DFT results

formula	space group	method	result
Tl2YUS4	P2/m	r²SCAN+rVV10	electron density-of-states effective mass 1.6 m₀; effective density of states for electrons at T = 300 K 5.2e+19 cm⁻³; energy distance to the next-lowest conduction band with the same spin orientation 0.09 eV; hole effective mass 0.70 m₀; valence band DOS mass 2.8 m₀; hole effective density of states (Nv) at 300 K 1.1e+20 cm⁻³
monoclinic AmBNaO3	C2/m	DFT (r2SCAN)	Am 6d electron count per atom (filled states) 0.9; americium 6d band centre (filled states only, Fermi level at zero) -6.50 eV; Am 5f electron count per atom (filled states) 6.9; americium 5f band centre (filled states only, Fermi level at zero) -0.45 eV; B 2p electron count per atom (filled states) 1.1; boron 2p band centre (filled states only, Fermi level at zero) -8.17 eV
trigonal Cs3O6PaZn2	P-3m1	DFT (r2SCAN)	Pa 5f electron count per atom (filled states) 1.5; Pa 5f-band center vs. VBM (occupied states) -1.62 eV; O 2p electron count per atom (filled states) 5.0; O 2p-band center vs. VBM (occupied states) -1.83 eV
monoclinic MnNi2Pt8	C2/m	DFT (r2SCAN)	ρλ along the worst axis 18.9 ×10⁻¹⁶ Ω m²; spin polarization of the current 29 %
monoclinic CuFLi2O2	C2/m	DFT (r2SCAN)	a-axis hole effective mass 1.5 m₀; hole eff. mass (b direction) 2.2 m₀
monoclinic Mg2Pd2Zn3	C2/m	DFT (r2SCAN)	elastic stiffness C44 43.8 GPa; elastic stiffness C55 27.2 GPa; elastic stiffness C66 29.8 GPa; elastic stiffness C15 2.6 GPa; elastic stiffness C25 13.1 GPa; elastic stiffness C35 15.9 GPa
rhombohedral MgNiO2	R-3m	r²SCAN+U	Néel temperature 44 K; MFA critical temperature T_c 63 K; Curie–Weiss θ 42 K; bandwidth of spin-wave excitations 24 meV; maximum magnon propagation speed 2.0 km/s
tetragonal CeB4 (cerium tetraboride)	P4/mbm	DFT (r2SCAN)	Drude plasma frequency 2.81 eV; Fermi-surface rms average of v_F 2.40 ×10⁵ m/s; bulk resistivity × electron mean free path 16.5 ×10⁻¹⁶ Ω m²; minimum plasma energy ħω_p 2.44 eV; largest principal plasma frequency 3.45 eV; product of resistivity and electron mean free path along the most favourable axis 11.1 ×10⁻¹⁶ Ω m²
monoclinic NiSc3Si3	C2/m	DFT (r2SCAN)	elastic stiffness C11 220 GPa; elastic stiffness C12 75.2 GPa; elastic stiffness C13 63.5 GPa; elastic stiffness C22 210 GPa; elastic stiffness C23 71.7 GPa; elastic stiffness C33 219 GPa
hexagonal Al3Ge2IrMg3	P-62m	DFT (r2SCAN)	Drude plasma frequency 5.25 eV; Fermi-surface rms average of v_F 6.69 ×10⁵ m/s; bulk resistivity × electron mean free path 12.8 ×10⁻¹⁶ Ω m²; minimum plasma energy ħω_p 5.07 eV; largest principal plasma frequency 5.60 eV; product of resistivity and electron mean free path along the most favourable axis 11.8 ×10⁻¹⁶ Ω m²
triclinic CuLu2O14S2Te2	P-1	r²SCAN+U	Te 5s electron count per atom (filled states) 1.4; Te 5s-band center vs. VBM (occupied states) -8.10 eV; Te 5p electron count per atom (filled states) 1.9; Te 5p-band center vs. VBM (occupied states) -4.08 eV; S 3p electron count per atom (filled states) 1.2; S 3p-band center vs. VBM (occupied states) -6.29 eV
orthorhombic NiRh2Ti2	Cmc21	DFT (r2SCAN)	nearest-neighbour bond length d(Ti–Rh) 2.50 Å; nearest-neighbour bond length d(Ti–Ni) 2.54 Å